First-principles data

| Compound | Symmetry | Case | Method | Remark | Result |
|---|---|---|---|---|---|
| amorphous phase of InGaZnO₄ (270 K/ps quench) | - | Ga atom (with a share of the trapped electrons; neighbours O at 1.83, 1.86 and 1.89 Å; nearest metal In at 2.63 Å; 3.99 Å from the defect) at interstitial H (charge -1; as a hydroxyl; nearest metals Ga at 2.2 Å, Ga at 2.3 Å, Ga at 2.6 Å, Zn at 2.7 Å and Ga at 2.8 Å) | HSE06 ΔSCF on r2SCAN geometries | not checked against measurements; a learned potential made the glass; metals trap two of the electrons, and in HSE06 such forms are almost never as stable as charge +1; includes a lasting rearrangement of the glass; without the cell's charged background, about 0.2 eV higher per unit of positive charge | Ga 2p chemical shift in binding energy, referenced to the average of all Ga sites in the defect-free film -0.45 eV |
| amorphous Ga₂O₃ (a-Ga₂O₃) | - | Ga atom (neighbours O at 1.81, 1.86, 1.88 and 1.96 Å; nearest metal Ga at 3.17 Å; 2.65 Å from the defect) at interstitial H (charge +1; as a hydroxyl; nearest metals Ga at 2.3 Å, Ga at 2.6 Å, Ga at 2.7 Å, Ga at 2.8 Å and Ga at 2.9 Å) | r2SCAN ΔSCF | not checked against measurements; a learned potential made the glass; includes a lasting rearrangement of the glass; without the cell's charged background, about 0.2 eV higher per unit of positive charge | Ga 2p chemical shift in binding energy, referenced to the average of all Ga sites in the defect-free film 0.73 eV |
| wurtzite GaN | P6₃mc, hexagonal | As on the Ga site, charge +2, atom: Ga with 4 N at 1.92 to 2.04 Å, 3.2 Å from the defect | PBEsol ΔSCF on r2SCAN geometries | such values missed their lab check, which had only other elements | ΔE_B(Ga 2p) relative to the perfect crystal 0.94 eV |